DFT results

trigonal Pd3AgCu2 (P-3m1, #164) by r²SCAN => density of states within about 0.2 eV of the Fermi level 0.440 states/eV per atom, Drude plasma energy (mean over directions) 6.424 eV, Drude plasma energy (in the basal plane) 6.731 eV, Drude plasma energy (along c) 5.761 eV, resistivity times mean free path, ρλ (mean over directions) 8.918 10⁻¹⁶ Ω m², resistivity times mean free path, ρλ (in the basal plane) 7.626 10⁻¹⁶ Ω m²
Ga8P4As3Sb (P3m1) by PET-MAD-S 1.6+D3(BJ) (machine-learned potential) (remark: without LO-TO splitting) => highest zone-center phonon 383 cm-1
HfTe (P-6m2) by SCAN => density of states within about 0.2 eV of the Fermi level 0.120 states/eV per atom
ScTi2N3 (Immm) by PET-MAD-S 1.6 (machine-learned potential) => shear modulus (Hill average) 163.2 GPa, Young's modulus (Hill average) 401.4 GPa, Poisson's ratio (Hill average) 0.229, longitudinal speed of sound in a polycrystal 9.627 km/s, transverse speed of sound in a polycrystal 5.705 km/s, elastic Debye temperature 870.8 K